Simulation summary

PBEsol (partly with r²SCAN force constants) + T-matrix gives Co_C in 3C-SiC (F-43m, no. 216) (net charge +1, off-centre Co in the optimised geometry, akin to an interstitial with an adjacent vacancy) (remark: not checked against measurements; the defect's scattering is probably a little low; a weak resonance can come from the cell's size; from a small supercell, whose images affect the defect strongly; rough, as a distortion around the defect is nearly unstable) a resonant frequency of phonon–defect scattering of 2.1 THz.